Calculated properties

r²SCAN+rVV10 predicts that CsHgScSe3 (space group Cmcm) has an energy of formation of -1.32 eV per atom. DFT-r2SCAN predicts that orthorhombic Rh3Ru3V2 (space group Pmmm) has an energy of formation of -0.26 eV per atom. r²SCAN+rVV10 predicts that tetragonal Al2MnPo4 (space group I-42m) has an energy of formation of -0.27 eV per atom. DFT-r2SCAN predicts that monoclinic TiCoKS3 (space group P21/m) has an energy of formation of -1.29 eV per atom. r²SCAN+rVV10 gives hexagonal In3Sb (space group P63/mmc) an energy of formation of 0.04 eV per atom. DFT-r2SCAN gives tetragonal Ta2NaRbO6 (space group P4/mmm) an energy of formation of -2.85 eV per atom. r²SCAN+rVV10 gives tetragonal KRb2SbS4 (space group I-42m) an energy of formation of -1.07 eV per atom. DFT-r2SCAN gives tetragonal IrRhTi2 (space group P4/mmm) an energy of formation of -0.87 eV per atom. DFT-r2SCAN gives orthorhombic Al5GaV6 (space group Immm) an energy of formation of -0.31 eV per atom. DFT-r2SCAN gives Sr2BiIrO6 (space group P21/c) an energy of formation of -1.90 eV per atom. DFT-r2SCAN predicts that Fe3Ni12Ge (space group P4/mmm) has an energy of formation of -0.15 eV per atom. r²SCAN+rVV10 predicts that monoclinic NpCs4Br7 (space group C2/m) has an energy of formation of -1.99 eV per atom. DFT-r2SCAN gives monoclinic OsLi5O6 (space group C2/m) an energy of formation of -1.85 eV per atom. DFT-r2SCAN predicts that NaSi (space group C2/c) has an energy of formation of -0.07 eV per atom. DFT-r2SCAN predicts that Ca3Zn9Ga2 (space group Immm) has an energy of formation of -0.29 eV per atom. DFT-r2SCAN gives orthorhombic CoMgLa (space group Cmcm) an energy of formation of -0.02 eV per atom.